Simulation summary

compound  symmetry  case  method  remark  result
Y4N2STeSe  P-1  ordering with P-1 symmetry, 80% of pairs unlike  DFT-HSE06  -  calculated density 4.992 g/cm3; mean nearest-neighbour distance 2.402 Å; lattice parameter a 7.036 Å; lattice parameter b 7.915 Å; lattice parameter c 7.992 Å
dolomite CaMgC2O6  R-3  +0.8% uniaxial strain along [11-20]  DFT-r2SCAN  doubtful: two programs disagree under PBEsol  hole effective mass (harmonic mean over directions) 3.988 m_e